DFT results

## ZrCoZn4 (Pmma, orthorhombic), Cu-on-Co substitution (CuCo), 25% Cu doping
DFT (LDA) results
density of states within about 0.4 eV of the Fermi level: 0.496 states/eV per atom

## Ta3NbTi2C6 (P3m1, trigonal), neutral vacant Ti site (VTi) (site 1 of 2), 48 atoms per supercell
DFT (PBEsol) results
density of states within about 0.4 eV of the Fermi level: 0.290 states/eV per atom

## SnSbAs2 (R3m), Bi substituting for Sn, 1 in 7
rev-vdW-DF2 results
density of states within about 0.4 eV of the Fermi level: 0.401 states/eV per atom

## V2Ir3Zn (P4/mmm, tetragonal), neutral vacant vanadium site (Va_V), 24 atoms per supercell
DFT (r2SCAN) results
density of states within about 0.4 eV of the Fermi level: 0.695 states/eV per atom